First-principles data

formula, symmetry, case, method, result
BaNiZn2(041) surface, Cmcm, no spin, r2SCAN, surface energy γ 0.76 J m⁻²
Ba2O, P4/nmm, -, r2SCAN, density ρ 3.86 g/cm^3; energy relative to competing phases 51 meV per atom; cohesive energy 4.11 eV atom⁻¹; DOS(EF) 0.35 per eV per atom